{"compound": "BaCa₂SrTaNbO₉", "space_group": "P3m1", "method": "DFT-r2SCAN", "remark": "doubtful: the cell and its end members may not have kept one structure", "energy of mixing from Ba3SrTaNbO9 and Ca3SrTaNbO9 in the P3m1 structure [meV/atom]": 9.017}